Q: What does PBEsol ΔSCF on r²SCAN+rVV10 geometries give for a C atom (bonded to 2 H, C and S) of intact adsorbed EtSH on fluorinated monoclinic HfO2(001), with 7.6 bridging F per nm² (coverage 0.95 per nm²) (remark: its lab check passed, but had no case like this; one of several forms of this termination; the surface is metastable, as it has a lower form)?
A: The EB(C 1s) (adsorbate-free surface E_vac = 0, calibrated to one experimental line) is 291.17 eV.

Task: estimate the r²SCAN ΔSCF on r²SCAN+rVV10 geometries result for a C atom (in C9H24N3Zr; bonded to 3 H and C; one of 3 alike) of the adsorbed product of the step O-H* + Zr(NEtMe)4 → O-Zr(NEtMe)3* + HNEtMe on (0001)-oriented α-Al2O3 with its surface hydroxylated to 15.3 bridging OH per nm² (coverage 0.73 per nm²) (remark: its lab check passed, but had no case like this; the product may have lower forms).
Answer: EB(C 1s) (adsorbate-free surface E_vac = 0, calibrated to one experimental line) 288.74 eV